Task: estimate the HSE06@PBE result for a two-dimensional crystal of ordered BiBr2.5Cl0.5 (remark: doubtful).
Answer: ionization energy 7.9 eV

Q: What does PET-OMAD-S (machine-learned potential) give for ordered Cd0.2Zn0.8Te (R3m)?
A: The volume is 29 Å³ per atom.

As measured, Bi (phase not stated) has a mean surface energy of 0.55 J/m² (523 K).
Task: estimate the PBE result for a (10-11)-oriented rhombohedral Bi surface (R-3m) (7.5 Å thick layer).
Answer: surface energy 0.2 J/m²

Task: estimate the TPSS result for ZrSiC2 (P3m1).
Answer: calculated widest gap near the Fermi level 0.426 eV and calculated gap between filled and empty levels 0.426 eV

Task: estimate the r²SCAN result for a (0001)-oriented β-MoSi2 surface (P6222) (8.8 Å thick layer) (remark: doubtful: it includes the strain energy of another functional's geometry).
Answer: surface energy 2.1 J/m²

Q: What does PBE give for a (11-20)-oriented rhombohedral CsGeBr3 surface (R3m) (12.0 Å thick layer)?
A: The mean distance to the nearest neighbour is 2.796 Å, the distance between the film's outermost nuclei is 11.26 Å and the shortest distance between two atoms is 2.520 Å.

Task: estimate the rev-vdW-DF2 result for HfZr4C2N3 (Cm).
Answer: density of states within about 0.4 eV of the Fermi level 0.255 states/eV per atom

Experimentally, HgS (phase not stated) has an ionisation energy of 5.9 eV (photoelectric threshold).
Task: estimate the PBE result for a (110)-oriented zinc-blende HgS surface (12.5 Å thick layer).
Answer: ionization energy 5.5 eV

Q: What does rev-vdW-DF2 give for a two-dimensional crystal of PbSiCSn (Pmm2) (3L)?
A: The density of states within about 0.2 eV of the Fermi level is 0.283 states/eV per atom.

Task: estimate the PBE+D3(BJ) result for ordered Hf0.5Zr0.5SeTe (C2/m).
Answer: formation energy -1.1 eV per atom

Q: What does PBEsol give for a (11-20)-oriented Cd2AsI surface (R3m) (4.5 Å thick layer)?
A: The ionization energy is 5.6 eV.

Q: What does MACE-MPA-0 (machine-learned potential) give for the neutral Mo self-interstitial (Mo(i)) in ordered MoS0.5Se1.5 (P-1) (relative to the pure elements, supercell of 24 atoms) (remark: doubtful: it includes the strain energy of another functional's geometry)?
A: The formation energy is 3.8 eV.

Q: What does PBEsol give for the (100) surface of TaMnGe4 (C2/m) (4.1 Å film)?
A: The magnetic moment is 0.5 μB per atom.

Q: What does PBEsol give for a (0001) film of Cu2Al3 (about 10 Å thick)?
A: The work function is 4.3 eV.

Q: What does PBE give for a (110)-oriented TaTiAl8 surface (P2/m) (10.2 Å thick layer)?
A: The surface energy is 1.3 J/m².

Task: estimate the LDA result for a neutral O vacancy in rutile GeO2 (P42/mnm) (24-atom cell, Ge-rich) (remark: doubtful: it includes the strain energy of another functional's geometry).
Answer: formation energy 2.1 eV

Task: estimate the PBE result for a (11-20)-oriented B2AsSb surface (R3m) (7.1 Å thick layer).
Answer: electron affinity 4.6 eV

Q: What does r²SCAN give for Ta2NbVN4 (Amm2)?
A: The energy of mixing from TaNbN2 and TaVN2 in the Amm2 structure is 13.73 meV/atom.

Task: estimate the PBEsol result for LiLaGa6 (P4/mmm).
Answer: density of states within about 0.4 eV of the Fermi level 0.403 states/eV per atom

Experiment gives AlAs (F-43m) a = 5.63 Å (cubic) and a density of 3.76 g/cm³ (zincblende).
Task: estimate the r²SCAN result for zinc-blende AlAs (F-43m).
Answer: lattice constant a 5.676 Å, density 3.701 g/cm³, mean distance to the nearest neighbour 2.458 Å and mean distance from As to its 4 nearest neighbours 2.458 Å

Task: estimate the PW91 result for ordered AgSbSe1.75S0.25 (R3m) (remark: doubtful: it includes the strain energy of another functional's geometry).
Answer: formation energy -0.2 eV per atom

Task: estimate the r²SCAN+rVV10 result for a two-dimensional crystal of PtS2 (P-3m1) (1-layer).
Answer: electron affinity 4.6 eV

Q: What does PBE give for a (100)-oriented GeSc2Se2Te2 surface (Imm2) (5.7 Å thick layer)?
A: The surface energy is 0.1 J/m².

Task: estimate the PBE result for the (11-20) surface of CuPt-ordered InGaSb2 (R3m) (4.5 Å film).
Answer: ionization energy 4.8 eV